Computed values

Crystal, Symmetry, System, Theory, Lowest q = 0 optical phonon frequency ν_opt (minus sign if imaginary) [cm-1]
rocksalt SrO, Fm-3m, +1.5% biaxial strain in the (001) plane, GGA-PBEsol, 170.8